crystal, symmetry, case, functional, remark, heat of solution from its element [eV]
L10 MnGa, P4/mmm, dilute Al solute, DFT (r2SCAN), it replaces Ga; with a chemical potential of -0.36 eV for the replaced atom, -0.56
WC-type MoN, "P-6m2, No. 187", dilute W impurity, DFT (r2SCAN), it replaces Mo; with a chemical potential of 0.0 eV for the replaced atom, 0.38
ZrFe4P2, P42/mnm, dilute Pd solute, DFT (r2SCAN), it replaces Fe; with a chemical potential of -0.03 eV for the replaced atom, 0.01
V3GeC, "Cmcm, No. 63", dilute Mo impurity, DFT (r2SCAN), it replaces V; with a chemical potential of -0.37 eV for the replaced atom, 0.32
Zr3V3C, Fd-3m, dilute O solute on C's site, DFT (r2SCAN), with a chemical potential of -2.22 eV for the replaced atom, -6.81
Cu3Al, Pmmn, dilute As solute, DFT (r2SCAN), it replaces Al; with a chemical potential of -0.69 eV for the replaced atom, 0.45
ThRu2Si2, "I4/mmm, No. 139", dilute Sr impurity, DFT (r2SCAN), it replaces Th; with a chemical potential of -2.32 eV for the replaced atom, -0.86
HgTe, F-43m, dilute Ag solute, r²SCAN+rVV10, it replaces Hg; with a chemical potential of -0.32 eV for the replaced atom, 0.14
Ti3TaN4, "Pm-3m, No. 221", dilute In impurity, DFT (r2SCAN), it replaces Ta; with a chemical potential of -1.56 eV for the replaced atom, 2.59
Mn3Pd5, "Cmmm, No. 65", dilute Sr impurity, DFT (r2SCAN), it replaces Mn; with a chemical potential of -0.88 eV for the replaced atom, 0.23
Sc2RuAl3, "P63/mmc, No. 194", dilute Pt impurity, DFT (r2SCAN), it replaces Ru; with a chemical potential of -1.65 eV for the replaced atom, -3.02
CrB-type ZrSi, -, dilute Sn impurity, DFT (r2SCAN), it replaces Si; with a chemical potential of -1.24 eV for the replaced atom, 0.41